Simulation summary

Formula	Space group	observed	Functional	Result
tetragonal strontium titanate	#140	SrTiO3 (Pm-3m): Young's modulus 267 GPa; SrTiO3 (perovskite, cubic, Pm-3m): shear modulus 116.78 GPa (298 K, Hill average of single-crystal constants, ultrasonic pulse)	r²SCAN	G_VRH 101.8 GPa; isotropic Young's modulus in the Voigt–Reuss–Hill (VRH) scheme 258.4 GPa; second-order elastic constant C11 333.8 GPa; second-order elastic constant C12 90.59 GPa; second-order elastic constant C13 121.6 GPa; second-order elastic constant C33 344.1 GPa
Li₅Zn	#189	-	PET-MAD-S 1.6 (machine-learned potential)	G_VRH 10.27 GPa; isotropic Young's modulus in the Voigt–Reuss–Hill (VRH) scheme 26.50 GPa; highest zone-center phonon frequency of the computed cell 368.8 cm-1; ν (Hill average) 0.290; longitudinal sound velocity vl (polycrystalline) 4.684 km/s; polycrystalline transverse sound velocity 2.549 km/s
gallium arsenide (GaAs)	-	shear modulus 46.6 GPa, Young's modulus 117 GPa, C11 118.77 GPa (zincblende, single crystal, 298 K, adiabatic), C12 53.84 GPa (zincblende, single crystal, 298 K, adiabatic), C44 59.5 GPa (zinc blende, single crystal, 300 K)	PET-OMAD-S (machine-learned potential)	G_VRH 37.47 GPa; isotropic Young's modulus in the Voigt–Reuss–Hill (VRH) scheme 93.97 GPa; second-order elastic constant C11 96.98 GPa; second-order elastic constant C12 46.94 GPa; second-order elastic constant C44 49.12 GPa
TaMoN₂	#164	-	PET-OMAD-S (machine-learned potential)	G_VRH 202.1 GPa; isotropic Young's modulus in the Voigt–Reuss–Hill (VRH) scheme 504.7 GPa; second-order elastic constant C11 518.5 GPa; second-order elastic constant C12 218.8 GPa; second-order elastic constant C13 214.9 GPa; second-order elastic constant C33 703.3 GPa
ferroelectric LiTaO3	R3c	shear modulus 92.02 GPa (trigonal, 298 K, Hill average of measured adiabatic single-crystal elastic constants), Young's modulus 200 GPa (approximate value), C11 233 GPa (trigonal, single crystal), C12 47 GPa (single crystal, 298 K), C13 79 GPa, C33 279.8 GPa (single crystal, constant electric field)	DFT-LDA	G_VRH 94.89 GPa; isotropic Young's modulus in the Voigt–Reuss–Hill (VRH) scheme 232.4 GPa; second-order elastic constant C11 249.2 GPa; second-order elastic constant C12 59.62 GPa; second-order elastic constant C13 93.36 GPa; second-order elastic constant C33 284.6 GPa
MgLuYAl	F-43m	-	PET-OMat-S (machine-learned potential)	G_VRH 34.01 GPa; isotropic Young's modulus in the Voigt–Reuss–Hill (VRH) scheme 84.33 GPa; second-order elastic constant C11 73.12 GPa; second-order elastic constant C12 44.49 GPa; second-order elastic constant C44 59.91 GPa; ν (Hill average) 0.240
In₄Al₂B₂Sb₃As₅	#38	-	MACE-MPA-0 (machine-learned potential)	G_VRH 19.38 GPa; isotropic Young's modulus in the Voigt–Reuss–Hill (VRH) scheme 52.05 GPa; highest zone-center phonon frequency of the computed cell 397.8 cm-1; mixing energy relative to In₂AlBSb₄ and In₂AlBAs₄ in the Pmm2 structure -1.868 meV per atom; ν (Hill average) 0.343; hardness (Vickers, empirical estimate) 2.927 GPa
Na₂In₃Sn₂Pb	#47	-	PET-OMat-S (machine-learned potential)	G_VRH 13.21 GPa; isotropic Young's modulus in the Voigt–Reuss–Hill (VRH) scheme 34.93 GPa; highest zone-center phonon frequency of the computed cell 158.7 cm-1; mixing energy relative to Na₂In₃Pb₃ and Na₂In₃Sn₃ in the Pmmm structure -1.546 meV per atom